WC gives cubic Ga₄HfMg₄Rh₄Zr₃ (P4̄3m, cubic) (remark: doubtful: it includes the strain energy of another functional's geometry) a mixing enthalpy with respect to F4̄3m MgHfRhGa and F4̄3m MgZrRhGa of -0.107 meV/atom.
rSCAN gives cubic Ga₄Hf₃Mg₄Rh₄Zr (P4̄3m, cubic) (remark: doubtful: it includes the strain energy of another functional's geometry) a mixing enthalpy with respect to F4̄3m MgHfRhGa and F4̄3m MgZrRhGa of -0.406 meV/atom.